Simulation summary

Calculations on a Cl atom (bonded to Hf; Cl-Hf 2.40 Å; one of 2 alike) of intact adsorbed HfCl4 on amorphous SiO2 terminated with 2.1 OSiMe3 and 2.1 OH per nm² (θ = 0.69 nm⁻²) with r2SCAN on r2SCAN+rVV10 geometries (remark: one small patch, and a learned potential made the glass; the surface is metastable, as it has a lower form) yield a ground-state partial charge on Cl from Bader analysis of -0.66 e, a Bader charge on Cl in the core-hole state, including the charge of the hole of 0.06 e and an extra electrons in the adsorbate's Bader volumes with the core hole relative to the ground state (overestimate of charge transfer) of 0.11.

With r2SCAN on r2SCAN+rVV10 geometries, we obtain for a Cl atom (in Cl3Si; bonded to Si, and to La of the surface; one of 3 alike) of reacted SiCl4 (split into Cl3Si (on La and O) and Cl (on La)) on adsorbate-free hexagonal La2O3(0001) (θ = 0.83 nm⁻²) (remark: other products may be lower) a ground-state partial charge on Cl from Bader analysis of -0.75 e.

Calculations on a Cl atom (in Cl2Si; bonded to Si) of the adsorbed product of the step SiCl3* → SiCl2* + Cl* (earlier: Si2Cl6 dissociates at its bond to SiCl3; SiCl3 = trichlorosilyl) on clean β-Si3N4(0001) slab (θ = 0.67 nm⁻²) with r2SCAN on r2SCAN+rVV10 geometries (remark: the surface is metastable, as it has a lower form; the product may have lower forms) yield a ground-state partial charge on Cl from Bader analysis of -0.70 e, a Bader charge on Cl in the core-hole state, including the charge of the hole of 0.02 e and an extra electrons in the adsorbate's Bader volumes with the core hole relative to the ground state (overestimate of charge transfer) of 0.22.

Calculations on a Cl atom (in Cl5W; bonded to W, and to Hf of the surface) of reacted WCl6 (split into Cl5W (on Hf and O) and Cl (on Hf)) on amorphous HfO2 with 6.7 OH per nm² (coverage 0.84 per nm²) with r2SCAN on r2SCAN+rVV10 geometries (remark: one small patch, and a learned potential made the glass; other products may be lower) yield a ground-state partial charge on Cl from Bader analysis of -0.61 e, a Bader charge on Cl in the core-hole state, including the charge of the hole of 0.03 e and an extra electrons in the adsorbate's Bader volumes with the core hole relative to the ground state (overestimate of charge transfer) of 0.13.

With r2SCAN on r2SCAN+rVV10 geometries, we obtain for a Cl atom (bonded to Zr, and to W of the surface; one of 3 alike) of intact adsorbed ZrCl4 on bare W(110) (coverage 0.88 per nm²) (remark: partly dissociated, with a bond stretched by over 18%) a ground-state partial charge on Cl from Bader analysis of -0.67 e, a Bader charge on Cl in the core-hole state, including the charge of the hole of -0.08 e, an extra electrons in the adsorbate's Bader volumes with the core hole relative to the ground state (overestimate of charge transfer) of 0.63 and a range (max − min) of Cl 2p3/2 shifts over like atoms in the initial-state approximation of 0.22 eV.

With r2SCAN on r2SCAN+rVV10 geometries, we obtain for a Cl atom (in C2H6ClSi; bonded to Si, and to Ir of the surface) of reacted SiMe2Cl2 (split into C2H6ClSi (on Ir and O) and Cl (on Ir)) on Ir(111) surface with a 1/4 ML (2×2) oxygen overlayer in fcc hollow sites (θ = 0.98 nm⁻²) (remark: other products may be lower) a ground-state partial charge on Cl from Bader analysis of -0.63 e, a Bader charge on Cl in the core-hole state, including the charge of the hole of -0.05 e and an extra electrons in the adsorbate's Bader volumes with the core hole relative to the ground state (overestimate of charge transfer) of 0.46.

With r2SCAN on r2SCAN+rVV10 geometries, we obtain for a Cl atom (bonded to Zr, and to Ge of the surface) of intact adsorbed ZrCl4 on clean Ge(100)-p(2×2) surface with asymmetric dimers (θ = 0.78 nm⁻²) a ground-state partial charge on Cl from Bader analysis of -0.61 e, a Bader charge on Cl in the core-hole state, including the charge of the hole of 0.01 e and an extra electrons in the adsorbate's Bader volumes with the core hole relative to the ground state (overestimate of charge transfer) of 0.33.

Calculations on a Cl atom (in Cl4Hf; bonded to Hf, and to Zn of the surface) of reacted HfCl4 (turned into Cl4H2HfS (with H2S from the slab, on S and Zn)) on zinc-blende ZnS(110) with one H2S per top-layer Zn, one third dissociated to SH + H (θ = 0.82 nm⁻²) with r2SCAN on r2SCAN+rVV10 geometries (remark: the surface is metastable, as it has a lower form; other products may be lower) yield a ground-state partial charge on Cl from Bader analysis of -0.68 e, a Bader charge on Cl in the core-hole state, including the charge of the hole of 0.00 e and an extra electrons in the adsorbate's Bader volumes with the core hole relative to the ground state (overestimate of charge transfer) of 0.20.

With r2SCAN on r2SCAN+rVV10 geometries, we obtain for a Cl atom (bonded to Si) of intact adsorbed SiCl4 on hydroxylated monoclinic ZrO2(-111) surface (4.5 bridging OH/nm²) (θ = 0.75 nm⁻²) (remark: partly dissociated, with a bond stretched by over 18%; a bond of the surface opens) a ground-state partial charge on Cl from Bader analysis of -0.74 e, a Bader charge on Cl in the core-hole state, including the charge of the hole of 0.02 e and an extra electrons in the adsorbate's Bader volumes with the core hole relative to the ground state (overestimate of charge transfer) of 0.18.

With r2SCAN on r2SCAN+rVV10 geometries, we obtain for a Cl atom (in Cl2OW; bonded to W) of reacted WOCl4 (split into Cl2OW (on Al and O) and 2 × Cl (on Al)) on clean (0001)-oriented α-Al2O3 surface (θ = 0.73 nm⁻²) (remark: other products may be lower) a ground-state partial charge on Cl from Bader analysis of -0.43 e.

With r2SCAN on r2SCAN+rVV10 geometries, we obtain for a Cl atom (in CH3AlCl; bonded to Al, and to Si of the surface) of reacted AlMe2Cl (split into CH3AlCl (on Si) and CH3 (on Si)) on Si(111)-2×2 with adatoms plus rest atoms, clean (θ = 0.65 nm⁻²) (remark: the real surface's full reconstruction is left out; other products may be lower) a ground-state partial charge on Cl from Bader analysis of -0.80 e, a Bader charge on Cl in the core-hole state, including the charge of the hole of -0.10 e and an extra electrons in the adsorbate's Bader volumes with the core hole relative to the ground state (overestimate of charge transfer) of 0.32.